Simulation summary

Y3IrGa3Si2 (P-62m) by r2SCAN => field gradient Vzz (Y) 2.77 ×10²¹ V/m², field gradient's asymmetry (Y) 0.33, field gradient Vzz (Ga) -9.59 ×10²¹ V/m², field gradient's asymmetry (Ga) 0.33, quadrupole coupling size (Ga) 39.6 MHz, highest NQR line (Ga) 20.2 MHz
Y2MnAgC (P4/mmm) by r2SCAN => field gradient Vzz (Y) -17.8 ×10²¹ V/m², field gradient's asymmetry (Y) 0.18, field gradient Vzz (Mn) -18.7 ×10²¹ V/m², field gradient's asymmetry (Mn) 0.00, quadrupole coupling size (Mn) 149 MHz, highest NQR line (Mn) 44.7 MHz
Pb2O(OH)I (C2/m) by r2SCAN+rVV10 => field gradient Vzz (H) 3.99 ×10²¹ V/m², field gradient's asymmetry (H) 0.01, quadrupole coupling size (H) 0.276 MHz, highest NQR line (H) 0.207 MHz, field gradient Vzz (I) 20.3 ×10²¹ V/m², field gradient's asymmetry (I) 0.89
Cs2SnS14 (P21/c) by r2SCAN+rVV10 => field gradient Vzz (Sn) -1.39 ×10²¹ V/m², field gradient's asymmetry (Sn) 0.98
Na2BiIO6 (P2_1/c) by r2SCAN => field gradient Vzz (Na) -0.83 ×10²¹ V/m², field gradient's asymmetry (Na) 0.37, quadrupole coupling size (Na) 2.07 MHz, highest NQR line (Na) 1.06 MHz, field gradient Vzz (Bi) -5.89 ×10²¹ V/m², field gradient's asymmetry (Bi) 0.67
FrBiCdCl6 (P312) by r2SCAN+rVV10 => field gradient Vzz (Cd) -0.43 ×10²¹ V/m², field gradient's asymmetry (Cd) 0.00, field gradient Vzz (Cl) -8.11 ×10²¹ V/m², field gradient's asymmetry (Cl) 0.69, quadrupole coupling size (Cl) 16.0 MHz, highest NQR line (Cl) 8.62 MHz
KLuBeS3 (Cmcm) by r2SCAN => field gradient Vzz (K) -0.84 ×10²¹ V/m², field gradient's asymmetry (K) 0.22, quadrupole coupling size (K) 1.23 MHz, highest NQR line (K) 0.618 MHz, field gradient Vzz (Lu) 11.8 ×10²¹ V/m², field gradient's asymmetry (Lu) 0.09
TiRhPdIn (I-4m2) by r2SCAN => field gradient Vzz (Pd) -1.58 ×10²¹ V/m², field gradient's asymmetry (Pd) 0.00, quadrupole coupling size (Pd) 25.2 MHz, highest NQR line (Pd) 7.56 MHz, field gradient Vzz (In) 0.30 ×10²¹ V/m², field gradient's asymmetry (In) 0.00